Task: estimate the DFT (LDA) result for tetragonal CuO [P42/mmc] (ε_[001] = +1.2%, uniaxial).
Answer: lowest optical phonon frequency at Γ (imaginary shown as negative) 173.4 cm-1

Q: What does PET-OMat-S (machine-learned potential) give for trigonal TiTaWCo9 [P3m1]?
A: The lowest optical phonon frequency at Γ (imaginary shown as negative) is 100.4 cm-1.

Q: What does DFT-PBE give for BaPbAsI [Pmm2]?
A: The lowest optical phonon frequency at Γ (imaginary shown as negative) is -25.12 cm-1.

Q: What does PET-OMat-S (machine-learned potential) give for MnCd2Al [Fm-3m]?
A: The lowest optical phonon frequency at Γ (imaginary shown as negative) is 107.0 cm-1.

Q: What does r2SCAN+D3(BJ) give for rutile SnO2 [P42/mnm] ((110) biaxial strain, ε = +1.2%)?
A: The lowest optical phonon frequency at Γ (imaginary shown as negative) is 126.3 cm-1.

Q: What does PET-OMat-S (machine-learned potential) give for tetragonal HfZr2N3 [I4/mmm]?
A: The lowest optical phonon frequency at Γ (imaginary shown as negative) is 134.3 cm-1.

Task: estimate the PET-MAD-S 1.6 (machine-learned potential) result for monoclinic Sn9Si7 [Pm].
Answer: lowest optical phonon frequency at Γ (imaginary shown as negative) 32.99 cm-1

Q: What does DFT (LDA) give for Na2S [Fm-3m]?
A: The lowest optical phonon frequency at Γ (imaginary shown as negative) is 198.5 cm-1.